With HSE06, we obtain for V3Si2O8 (Cmce) a largest local moment of 2.04 μ_B, a magnetization of 0.00 T and a min(E_non-FM) − EFM of -107 meV per magnetic atom. With r2SCAN+rVV10, we obtain for EuGa2Te4 (Cccm) a crystallographic density Dx of 5.97 g/cm3, a formation energy ΔEcp relative to the most competing phases of -13 meV/atom, a cohesion energy of 3.49 eV/atom and a density of states at the Fermi level of 0.23 per eV per atom. With r2SCAN, we obtain for Nb2GeC MAX phase (P63/mmc) (no spin) a formation enthalpy of -0.60 eV/atom. Calculations on CdC4HO4N3·2H2O (P21/c) with r2SCAN+rVV10 yield a formation enthalpy of -0.79 eV/atom. With r2SCAN+rVV10, we obtain for Gd3AlO6 (gadolinium aluminum oxide) (Cmc21) a formation enthalpy of -3.69 eV/atom. Calculations on CuZn3 (P3m1) with r2SCAN yield a modulus of rigidity of 56 GPa and a Young's modulus of 144 GPa. Calculations on La2BiTe (lanthanum bismuth telluride) (I41/amd) with r2SCAN yield a Wulff shape elongation of 1, a flatness of the equilibrium crystal habit of 1.01, a mean surface energy of the equilibrium morphology of 0.48 J/m2, a ΔEf (5 nm particle) of -1.440 eV/atom and an equilibrium morphology sphericity of 0.81. Calculations on a (11-21) slab of Ca3Au2Cd3 intermetallic (P-62m) with r2SCAN yield an Ead (intact CH4, r2SCAN) of -0.15 eV. With r2SCAN, we obtain for Co5Al6 (Immm) (remark: the magnetic order is undecided) a magnetic moment of 0.00 μB per atom. With the Wannier-Mott model (on r2SCAN's masses and permittivity), we obtain for ilmenite CdSnO3 (R-3) (remark: by the Wannier-Mott model) a calculated electron–hole binding energy counted in the optical gap E_opt of 0.16 eV. Calculations on Sr3(BO3)As (P63/mmc) with r2SCAN+rVV10 yield a magnetic moment of 0.00 μB per atom. Calculations on TaZn2Al (P4/mmm) with derived from r2SCAN, and from the RPA on the lowest face (on RPBE's orbitals, with r2SCAN's relaxation) yield a shear modulus–atomic spacing product normalised to the RPA surface energy γ_RPA of 11.7. Calculations on a neutral manganese vacancy in ZnMnSi2O6 (C2/c) with r2SCAN+U yield a total magnetic moment change ΔM upon vacancy formation of 7 μ_B. Calculations on PtPb2 intermetallic (I4/mcm) with r2SCAN yield a modulus of rigidity of 16 GPa and a Young's modulus of 45 GPa. Calculations on Li7TaO6 (lithium tantalum oxide) (R3) with r2SCAN yield a formation enthalpy of -2.38 eV/atom. With r2SCAN+rVV10, we obtain for Ta7S12 (tantalum sulfide) (C2/m) an interlayer sliding barrier of 2.23 meV Å⁻² and a sliding energy barrier (higher value if there are two interlayer gaps) of 2.23 meV Å⁻².